DFT results

monoclinic caesium dihydrogen phosphate in P21/m, monoclinic, neutral O vacancy defect (Vac_O) (site 1 of 3), 32-atom supercell by PBE0@PBE -> theoretical largest energy gap near the Fermi level 8.004 eV, theoretical gap between the highest occupied and lowest unoccupied levels 8.004 eV
defect chalcopyrite mercury selenogallate, Bi-on-Se substitution (Bi_Se), with 12.5% bismuth by r2SCAN -> theoretical largest energy gap near the Fermi level 0.402 eV, theoretical gap between the highest occupied and lowest unoccupied levels 0.000 eV; vs experiment: undoped HgGa2Se4 (defect chalcopyrite, I-4): band gap 1.95 eV (298 K)